DFT results

According to r2SCAN, AlB3O9Sr3 in R-3 has an optical dielectric constant calculated with r2SCAN of 3.02. At the the study of a defect (r²SCAN+rVV10, against HSE06's band edges) level, Cd on In's site in InGa2Te3 in C2/m shows an E_f(defect) at E_F = (E_V + E_C)/2 for the most favorable chemical potentials of 0.41 eV. According to r2SCAN, B6Co20Mn3 in Fm-3m has a bulk modulus B_0 of 201 GPa. According to r²SCAN+rVV10, AlNa3Te3 in Cmce has a calculated band gap E_g of 2.89 eV.